bare Ru(0001), surface Ru atom (bonded to H and 9 Ru, and to Si of the adsorbate; 0.1 Å above the adsorbate-free surface's top heavy atom; one of 3 alike) beside reacted SiH3(NiPr2) (split into C6H14NSi (on Ru) and 3 × H (on Ru)), coverage 0.99 per nm²
functional: PBEsol ΔSCF on r²SCAN+rVV10 geometries
remark: its lab check passed, but had no case like this; other products may be lower
binding energy E$_{b}$ of the ruthenium 3d5/2 level with respect to the Fermi energy after calibration to one experimental line: 279.62 eV
Ru 3d5/2 chemical shift referenced to the substrate's own Ru 3d5/2 line: -0.37 eV

clean RuAl(110), surface Ru atom (bonded to H, 6 Al and 4 Ru, and to S of the adsorbate; 0.2 Å above the adsorbate-free surface's top heavy atom) beside reacted BuSH (split into C4H9S (on Ru) and H (on Ru)), areal coverage of 1.00 per square nanometer
functional: RPBE ΔSCF on r²SCAN+rVV10 geometries
remark: its lab check passed, but had no case like this; its calibration, in a metal, may not carry over; other products may be lower
binding energy E$_{b}$ of the ruthenium 3d5/2 level with respect to the Fermi energy after calibration to one experimental line: 279.11 eV